First-principles data

formula & symmetry & system & functional & isotropic ¹¹B hyperfine coupling a [MHz] & axial ¹¹B hyperfine coupling b (A∥ = a + 2b) [MHz] & quadrupole coupling eQVzz/h of ¹¹B [MHz] & net spin on the atom (in its Voronoi cell) [electrons] \\
\hline
h-BN & P63/mmc, #194 & B-B pair (B_N–B_N), at the measured lattice, charge +1, spin 1/2, about Cs symmetry, nucleus: B with 2 N at 1.41 to 1.42 Å and 1 B at 1.62 Å, 1.62 Å from the atom with the most spin, mean of 2 alike & DD-PBE0 on HSE06 geometries & -11.8 & -0.96 & 4.29 & -0.003 \\